DFT results

optB86b-vdW run on a stack of MoSe2, WSe2 and MoSe2 (bottom to top) in AbA CaC AbA stacking, sites lettered from the bottom, anions in capitals, strained to a common lattice (remark: not checked against measurements) finished: lattice constant a = 3.293 Å, interlayer binding energy Eb per interface = 24.84 meV/Å^2, electrostatic potential jump from the vacuum below to the vacuum above = 0.0 mV, out-of-plane dipole moment per unit area P_2D (positive upward) = 0.000 pC/m
rev-vdW-DF2 run on stack of α-In2Se3 (fourfold side up), α-In2Se3 (fourfold side down) and α-In2Se3 (fourfold side down) (bottom to top) in AcBbA BcCaB CaAbC stacking, bottom-up stacking notation, uppercase anions (remark: not checked against measurements) finished: in-plane lattice parameter a constrained to the monolayer value = 4.057 Å